Calculated properties

## Ba3SSe2 (P-3m1)
HSE06 results
theoretical band gap: 2.90 eV

## cubic MgPd2Ga (Fm-3m, #225)
HSE06 results
theoretical band gap: 0.00 eV

## rhombohedral RuCoNi2Si8 (R-3m, #166), -3% uniaxial strain along [1-100]
HSE06 results
theoretical band gap: 0.00 eV

## anatase (TiO2), -2% biaxial strain in the (001) plane
PBEsol results
theoretical band gap: 2.31 eV
experimental value: unstrained TiO2 (anatase, I41/amd): band gap 3.2 eV